Calculated properties

Calculations on Mg substituting for Hf in a Mo(110)/monoclinic HfO$_{2}$(010)/Mo(110) stack (mixed Mo/O site (1 Mo, 5 O), 2.8 Å from the electrode's outermost plane at interface 1, 9.4×10¹³ cm⁻²) with DFT-r2SCAN (remark: one site in one model; includes another atom's leaving its site; not checked against measurements) yield a formation energy at the electrode's Fermi level (against hcp Mg and hcp Hf) of 1.25 eV.